First-principles data

At the HSE06 level, FeCuIr4Se8 [F-43m, no. 216] (remark: not the ground state) shows a largest spin moment on one atom of 3.701 μB. According to PBE, ordered Zr0.5Ti0.5O2 [C2/m, no. 12] (uniaxially strained by +1.6% along [010]) has a hole mass (harmonic mean over directions) of 2.738 m_e.